{"compound": "tetragonal (P42/nmc) ZrO2 with Sr on 6.25% of the cation sites and Ta on 12.5% of the cation sites", "system": "stress-free, one quasi-random Zr26Ta4Sr2O64 cell", "method": "DFT (LDA)", "remark": "the same calculation in r2SCAN+rVV10 missed its lab check; the tetragonal cell is distorted, and is tetragonal only on average", "energy difference from the polar Pca2_1 phase, E − E(Pca2_1) [meV per formula unit]": 3.5}
{"compound": "one H atom on free-standing single-layer 1H-MoS2 with an opposite-face S divacancy of minimal separation", "method": "transition-state theory on r2SCAN+rVV10", "remark": "not checked against measurements; only between two bound sites, not for getting free; leaving the opening costs more; rough, by a factor of ten or more; no tunnelling", "decimal logarithm of the 25 °C crossing rate in s⁻¹ over the through-sheet barrier from the as-landed state": 6.4, "log10(A / s⁻¹) for passage through the sheet from the landing site at 25 °C": 12.3, "decimal logarithm of the 400 °C crossing rate in s⁻¹ over the through-sheet barrier from the as-landed state": 10.2, "log10(A / s⁻¹) for passage through the sheet from the landing site at 400 °C": 12.8}
{"compound": "Si(110) with a monolayer of H (one on each outermost Si atom)", "system": "etch step (*Si)(*SiH)2Si• + CH3Cl(g) → (*Si)(*SiH)2SiCl + CH3(g) (the dangling bond taking Cl from CH3Cl), simulation box with 1.25 nm² in-plane area", "method": "RPBE//r2SCAN+rVV10", "remark": "not checked against measurements", "ΔE_ads prior to reaction (< 0 when bound) [eV]": 0.11, "relative energy of the separated products (separated reactants = 0) [eV]": -0.16, "energy of reaction from infinitely separated reactants to surface-bound products prior to desorption [eV]": -0.11, "desorption energy of the gas-phase product [eV]": -0.06}
{"compound": "Sn on In's site near the interface of amorphous Al2O3 on amorphous In3GaZn2O8", "system": "2.4 Å into the amorphous In3GaZn2O8 from interface 1, at a site bonded to 5 O", "method": "HISS", "remark": "one site in one model; shallow levels aren't counted", "Fermi-level-independent charge state in the band gap of amorphous In3GaZn2O8 [e]": 1}
{"compound": "amorphous In-Ga-Zn oxide (In:Ga:Zn = 3:1:1)", "system": "O atom (neighbours Zn at 2.07 Å (which has 4 O), In at 2.10 Å (5 O), In at 2.27 Å (4 O), In at 2.29 Å (6 O); 1.7 Å from the defect) at an O vacancy (charge +2; the missing O was bonded to 2 In and 2 Zn; nearest metals In at 2.0 Å, In at 2.2 Å, Zn at 2.6 Å, Zn at 2.9 Å and Zn at 3.1 Å)", "method": "r2SCAN with half a core hole", "remark": "such values missed their lab check; a learned potential made the glass; includes a lasting rearrangement of the glass", "O K-edge XAS onset shift vs. the same atom in the defect-free structure [eV]": -0.62, "centre-of-gravity shift of the O K-edge absorption spectrum with respect to the same atom in the defect-free cell [eV]": -0.32}
{"compound": "reconstructed amorphous Si3N4 containing F and NH, after substituting 3 F for each of 5.2 N per nm²", "system": "periodic surface cell, 1.16 nm² in area", "method": "HSE06//r2SCAN+rVV10", "remark": "a rebuilt layer, which a real surface needn't reach; one patch of a glass that a learned potential made", "CBM of the slab's upper half vs. vacuum [eV]": -1.73}
{"compound": "TaN(001)/amorphous SiO2/TaN(001) with an excess of 4.0 O atoms nm⁻²", "system": "Si atom (bonded to 3 O at 1.63 to 1.65 Å and 1 Si at 2.41 Å; 1.5 Å from the defect's centre; 3.0 Å into the amorphous SiO2 from the electrode's outer plane) at an O vacancy (3.9 Å into the amorphous SiO2 from the electrode's outer plane) in a stack", "method": "r2SCAN ΔSCF", "remark": "atoms' shifts narrowly missed their lab check; one small model of the interface; the shift's zero is unsure by a few tenths of an eV; the frozen core made Si's shifts 12% too large in test molecules", "shift in the silicon 2p core-electron binding energy from its mean between 3 and 5.5 Å from the metal in defect-free amorphous SiO2 [eV]": -1.03}
{"compound": "reaction 2 Co(iPr-amd)2(g) + 11 Al(CH3)3(g) + 19/2 H2(g) → Co2Al9(s) + 2 AlH2(iPr-amd)(g) + 6 CH3CHCH2(g) + 4 HCN(g) + 27 CH4(g)", "system": "iPr-amd: N,N'-diisopropylacetamidinate", "method": "ωB97M-V with measured sublimation enthalpies and rev-vdW-DF2's formation energy of the solid", "remark": "this method missed its lab check", "reaction enthalpy at 298 K [eV]": -11.20}
{"compound": "hydroxylated α-Al2O3(0001), with 15.3 bridging OH per nm²", "system": "those unreacted O-H bonds that were held in place (17 per cell) around the step O-H* + O-SiMe2(NMe2)* → (O)2SiMe2* + HNMe2 (earlier: SiMe2(NMe2)2 binds at O-H and loses NMe2 as HNMe2), 1.4 nm² cell", "method": "finite-field PBEsol", "remark": "not checked against measurements; each bond is taken as a local mode", "total IR intensity of their stretching modes before the reaction step (electric field normal to the surface) [km/mol]": 63}
{"compound": "a-InZnO (In:Zn = 1:3)", "system": "O atom (bonded to 2 In and 2 Zn; 3.24 Å from the defect) at an O vacancy holding two H (charge +2; as one H on metal and a hydroxyl; the missing O was bonded to 3 In and 1 Zn; nearest metals Zn at 1.7 Å, In at 2.0 Å, In at 2.6 Å, In at 3.0 Å and In at 3.6 Å)", "method": "LAK on r2SCAN geometries", "remark": "such values missed their lab check; a learned potential made the glass; the sign means little, as η is near 1", "¹⁷O C_Q [MHz]": -1.94}
{"compound": "gaseous CrOF3", "system": "name: trifluorooxochromium", "method": "binary-encounter-Bethe (BEB) theory on G0W0 levels//ωB97X-D3(BJ)", "remark": "not checked against measurements", "peak total electron-impact ionisation cross-section [Å²]": 8.04, "E(σ_max) for electron-impact ionization [eV]": 118}
{"compound": "a-In–Ga–Zn–O with cation ratio In:Ga:Zn = 1:4:1", "system": "O atom (bonded to 4 Ga; to 3 Ga without the defect; 2.71 Å from the defect) at interstitial H (charge -1; as H on metal; nearest metals Ga at 1.5 Å, Ga at 2.6 Å, Ga at 2.6 Å, In at 2.9 Å and Zn at 3.2 Å)", "method": "HSE06 on r2SCAN geometries", "remark": "such values missed their lab check; a learned potential made the glass; usually not the lowest form at this charge; includes a lasting rearrangement of the glass", "¹⁷O C_Q [MHz]": 2.08}
{"compound": "near-interface C dangling bond with three Si back-bonds at SiO2 on both polar faces of 4H-SiC, in model 3", "system": "0.8 Å into the 4H-SiC from interface 2, the C face, (000-1), of 4H-SiC against SiO2, total charge +1, reaction: C-H + H on an anion → bare C + H2", "method": "HISS", "remark": "one path at one site in one model; an end point may not be fully relaxed; the same calculation in HSE06 missed its lab check", "forward energy barrier [eV]": 2.63, "reverse barrier [eV]": 0.15, "ΔE_rxn [eV]": 2.49}
{"compound": "a-InGaO (In:Ga = 1:2)", "system": "O atom (bonded to 1 In and 2 Ga; 3.85 Å from the defect) at an O vacancy (charge +2; the missing O was bonded to 1 In and 2 Ga; nearest metals Ga at 2.1 Å, Ga at 2.2 Å, In at 2.9 Å, In at 3.3 Å and Ga at 3.4 Å)", "method": "DFT-r2SCAN", "remark": "such values missed their lab check; a learned potential made the glass", "¹⁷O C_Q [MHz]": 5.59, "quadrupolar asymmetry": 0.49}
{"compound": "layered hexagonal AlN alloyed with Be and Ti (8.33% and 8.33% of the cation sublattice, respectively), flat layers imposed", "system": "fully relaxed, single Al40Be4Ti4N48 SQS", "method": "DFT-r2SCAN", "remark": "not checked against measurements", "relative energy with respect to the wurtzite phase [meV per formula unit]": 168.9}
{"compound": "Ru(0001), with a quarter layer of O in hcp hollows (2×2)", "system": "Br atom (bonded to Si, and to Ru of the surface; one of 3 alike) of intact adsorbed SiBr4, coverage 0.99 per nm²", "method": "PBEsol ΔSCF on r2SCAN+rVV10 geometries", "remark": "not checked against measurements; at best metastable, as a reacted form is lower", "Br 3d5/2 BE shift (after adding the work function of the surface without adsorbates, reference: Br attached to Si in SiBr4 vapor) [eV]": -1.94}